Computed values

At the r2SCAN+rVV10 level, HfO2:(Sr,W) in the polar Pca2₁ phase, on 6.25% and 6.25% of cation sites respectively (zero external stress, single Hf28Sr2W2O64 SQS cell, concerted ferroelectric switching via tetragonal geometry) (remark: this method missed its lab check; real films switch at far lower fields) shows a forward intrinsic coercive field (maximum-slope estimate from the switching path) of 8.1 MV/cm and an intrinsic coercive field from max. dE/dP along the path, backward switching of 9.8 MV/cm. At the binary-encounter-Bethe (BEB) theory on G0W0 levels//ωB97X-D3(BJ) level, gaseous GaMe2(OSiMe3) (name: dimethyl(trimethylsiloxo)gallium) (remark: not checked against measurements) shows an electron-impact ionisation rate coefficient for Maxwellian electrons at kT = 2 eV of 4.7e-16 m³/s, an electron-impact ionisation rate coefficient for Maxwellian electrons at kT = 3 eV of 4.3e-15 m³/s, an electron-impact ionisation rate coefficient for Maxwellian electrons at kT = 5 eV of 3e-14 m³/s and an electron-impact ionisation rate coefficient for Maxwellian electrons at kT = 10 eV of 1.7e-13 m³/s.